First-principles data

compound & space group & functional & density of states within about 0.4 eV of the Fermi level [states/eV per atom] & spin polarisation near the Fermi level [%] & largest spin moment on one atom [μB] \\
\hline
Co3Ir3Al5Ge & Cmm2 & OFR2 & 0.272 & 41.28 & 0.727 \\